Compound  Symmetry  Case  Functional  Hole effective mass along the lightest direction (HSE06, no SOC) [mₑ]  non-SOC HSE06 hole mass in the direction of largest mass [mₑ]  Assured m*_DOS,h (HSE06, no SOC) [mₑ]  Valence band complexity factor N_v*K* from HSE06 without spin-orbit coupling  Assured hole Fermi surface complexity factor (HSE06, without SOC)  Smallest same-k energy spacing of the two uppermost valence bands near the band edge in HSE06 without spin-orbit interaction [eV]
AuSiP  R3m  carriers: holes  DFT-HSE06  0.12  1.59  2.96  35.3  34.9  0.00